DFT results

MgFe<sub>2</sub>Br<sub>8</sub> (C2/m) by r²SCAN+U+rVV10 => energy above the convex hull 52 meV per atom, density ρ 3.86 g/cm³
LiSnBr<sub>3</sub> (Cmc2<sub>1</sub>) by r²SCAN+rVV10 => a-axis hole mass m<sub>h</sub>,a 1.9 mₑ, hole effective mass along the c axis 3.2 mₑ, effective hole mass parallel to b 3.3 mₑ
SrCu<sub>4</sub>TiO(PO<sub>4</sub>)<sub>4</sub> (P42<sub>1</sub>2) by HSE06 => calculated smallest valence-to-conduction band separation at the same k-point 4.27 eV
TaSbO<sub>4</sub> (Pnna) by r2SCAN => effective mass of electrons along the crystallographic a axis 1.3 mₑ, electron m* (∥ c) 1.5 mₑ, electron effective mass along b 1.9 mₑ
Ir2Ta9S6 (P-62m) by r2SCAN => Ir 5d orbital occupancy per atom 7.7, occupied Ir 5d band centre relative to E<sub>F</sub> -4.20 eV, Ta 5d orbital occupancy per atom 4.0, occupied Ta 5d band centre relative to E<sub>F</sub> -3.28 eV, S 3p orbital occupancy per atom 4.4, occupied S 3p band centre relative to E<sub>F</sub> -5.40 eV
CsCaPuF<sub>6</sub> (Imma) by r²SCAN+U => Cs 5p orbital occupancy per atom 6.0, VBM-referenced center of mass of the occupied Cs 5p partial DOS -9.33 eV, Pu 6d orbital occupancy per atom 0.9, VBM-referenced center of mass of the occupied Pu 6d partial DOS -5.93 eV, Pu 5f orbital occupancy per atom 5.2, VBM-referenced center of mass of the occupied Pu 5f partial DOS -0.65 eV
Sr3Pd2Au2Ge4 (Immm) by r2SCAN => principal component of the electric field gradient at the palladium site 5.72 ×10²¹ V/m², EFG asymmetry parameter η at the Pd site 0.00, Pd quadrupolar coupling magnitude 91.3 MHz, highest ν<sub>NQR</sub>(Pd) 27.4 MHz
Co<sub>6</sub>OF<sub>11</sub> (Amm2) by r²SCAN+U => O magnetic moment 0.38 μB
Sc2Ir3Al9 (Cmcm) by r2SCAN => E<sub>f</sub> -0.90 eV per atom
Ba<sub>2</sub>RhIrIn<sub>4</sub> (Amm2) by r2SCAN => Ba 5d partial density of states at the Fermi level per eV per Ba atom 0.30, Rh 4d partial density of states at the Fermi level per eV per Rh atom 0.41, Ir 5d partial density of states at the Fermi level per eV per Ir atom 0.46, In 5s partial density of states at the Fermi level per eV per In atom 0.043, In 5p partial density of states at the Fermi level per eV per In atom 0.42
La<sub>4</sub>NS<sub>3</sub>Cl<sub>3</sub> (P6<sub>3</sub>mc) by r2SCAN => shear elastic modulus 22.1 GPa, Young's modulus of elasticity 59.1 GPa, ν 0.34, density ρ 4.71 g/cm³, inverse volume compressibility 59.9 GPa, elastic anisotropy (universal index) 0.39
Dy<sub>5</sub>S<sub>7</sub> (C2/m) by r2SCAN => 44 component of the elastic stiffness tensor in Voigt notation 27.9 GPa, 55 component of the elastic stiffness tensor in Voigt notation 42.3 GPa, 66 component of the elastic stiffness tensor in Voigt notation 60.1 GPa, 15 component of the elastic stiffness tensor in Voigt notation -6.5 GPa, 25 component of the elastic stiffness tensor in Voigt notation -2.4 GPa, 35 component of the elastic stiffness tensor in Voigt notation 1.0 GPa
HgC<sub>10</sub>N<sub>2</sub>H<sub>8</sub>Br<sub>2</sub> (Cmmm) by r²SCAN+SOC => magnitude of the valence-band spin splitting 0.00 meV, valence-band spin-splitting constant 0.00 eV Å, conduction-band spin splitting 0.00 meV, coefficient α of the linear-in-k spin splitting in the conduction band 0.00 eV Å
LaRh<sub>3</sub>Bi (Imma) by r2SCAN => Bi quadrupolar coupling magnitude 499 MHz, highest ν<sub>NQR</sub>(Bi) 83.1 MHz
Sr<sub>6</sub>Au<sub>5</sub>As (Immm) by r2SCAN => bare plasma frequency ω<sub>pl</sub> 3.13 eV, root-mean-square Fermi velocity 4.63 ×10⁵ m/s, bulk resistivity × electron mean free path 25.1 ×10⁻¹⁶ Ω m², smallest intraband plasma frequency 2.48 eV, ω<sub>p</sub>,max 3.68 eV, resistivity–mean free path product along the best axis 19.5 ×10⁻¹⁶ Ω m²
Mg2CoNiAs2 (Ibam) by r2SCAN => As 4p orbital occupancy per atom 4.4, occupied As 4p band centre relative to E<sub>F</sub> -4.29 eV
Sr<sub>2</sub>Ir<sub>3</sub>Al<sub>9</sub> (C2/c) by r2SCAN => Bader volume averaged over Sr sites 17.0 Å³, Bader volume averaged over Ir sites 39.1 Å³, Bader volume averaged over Al sites 10.6 Å³
Ba<sub>6</sub>Ge<sub>2</sub>O (P2<sub>1</sub>/c) by r2SCAN => electron mass 23° off the [101] direction 0.53 mₑ, electron effective mass along b 0.71 mₑ, electron mass 13° off the [10−1] direction 1.2 mₑ
Rb<sub>2</sub>Na<sub>4</sub>Be<sub>2</sub>O<sub>5</sub> (P4<sub>2</sub>/mnm) by r2SCAN => Rb 4p orbital occupancy per atom 5.9, VBM-referenced center of mass of the occupied Rb 4p partial DOS -10.38 eV, O 2p orbital occupancy per atom 5.3, VBM-referenced center of mass of the occupied O 2p partial DOS -1.37 eV
C<sub>14</sub>H<sub>19</sub>NO<sub>2</sub> (P2<sub>1</sub>) by r²SCAN+SOC => magnitude of the valence-band spin splitting 0.00 meV, conduction-band spin splitting 0.00 meV
elpasolite Cs<sub>2</sub>NaYbCl<sub>6</sub> by r²SCAN+rVV10 => magnetic moment per atom 0.00 μ_B/atom
Zr<sub>5</sub>TaFe<sub>4</sub> (P4/mmm) by r2SCAN => Bader volume averaged over Zr sites 14.8 Å³, Bader volume averaged over Ta sites 24.3 Å³, Bader volume averaged over Fe sites 18.1 Å³
SrCeAs<sub>2</sub> (P6<sub>3</sub>/mmc) by r²SCAN+rVV10 => E<sub>f</sub> -1.49 eV per atom
C<sub>34</sub>H<sub>28</sub>Cl<sub>4</sub>Cu<sub>2</sub>N<sub>2</sub>O<sub>8</sub> (P-1) by r²SCAN+rVV10 => 45 component of the elastic stiffness tensor in Voigt notation 0.0 GPa, 46 component of the elastic stiffness tensor in Voigt notation 0.0 GPa, 56 component of the elastic stiffness tensor in Voigt notation -0.9 GPa
TaRh<sub>5</sub>Al<sub>4</sub> (P4/mmm) by r2SCAN => shear elastic modulus 124 GPa, Young's modulus of elasticity 313 GPa, ν 0.27, density ρ 9.77 g/cm³, inverse volume compressibility 226 GPa, elastic anisotropy (universal index) 0.04
Ni21Si2B6 (Fm-3m) by r2SCAN (remark: metallic, and in good metals electrons carry most of the heat) => bulk/shear modulus ratio 2.87, v<sub>l</sub> 6.69 km/s, speed of sound (transverse waves) 3.26 km/s, v<sub>m</sub> 3.67 km/s, T<sub>D</sub> 516 K, glass limit of κ<sub>lat</sub> 1.6 W m⁻¹ K⁻¹
TlHgUBr<sub>6</sub> (P-31c) by r²SCAN+U => U 5f orbital occupancy per atom 2.7, VBM-referenced center of mass of the occupied U 5f partial DOS -1.85 eV, Br 4p orbital occupancy per atom 5.2, VBM-referenced center of mass of the occupied Br 4p partial DOS -2.47 eV
CaBi<sub>2</sub>S<sub>4</sub> (Cmcm) by r²SCAN+rVV10 => Bi 6s orbital occupancy per atom 2.0, VBM-referenced center of mass of the occupied Bi 6s partial DOS -10.00 eV, Bi 6p orbital occupancy per atom 2.1, S 3p orbital occupancy per atom 4.9, VBM-referenced center of mass of the occupied S 3p partial DOS -2.24 eV
C<sub>9</sub>H<sub>11</sub>CdCl<sub>2</sub>NO<sub>6</sub> (P-1) by r²SCAN+rVV10 => electron effective mass 5.30 mₑ
W<sub>2</sub>Co<sub>3</sub>Rh<sub>3</sub> (P-6m2) by r2SCAN (remark: metallic, and in good metals electrons carry most of the heat) => bulk/shear modulus ratio 2.00, v<sub>l</sub> 5.70 km/s, speed of sound (transverse waves) 3.12 km/s, v<sub>m</sub> 3.48 km/s, T<sub>D</sub> 441 K, glass limit of κ<sub>lat</sub> 1.2 W m⁻¹ K⁻¹
Nb<sub>3</sub>RhC (Cmcm) by r2SCAN => reflectivity for light of wavelength 450 nm 52 %, reflectivity for light of wavelength 550 nm 56 %, reflectivity for light of wavelength 633 nm 59 %, reflectivity for light of wavelength 650 nm 59 %
Eu<sub>4</sub>N<sub>2</sub>BrCl (P-6m2) by r2SCAN => magnetization 1.88 T, spin polarization at the Fermi level 100 %